In3P2Sb (I4/mmm), at 3 GPa / HSE06 / atomic volume 22.3 A^3/atom
orthorhombic TiCd3 (#59) / MS0 / computed band gap Eg 0.00 eV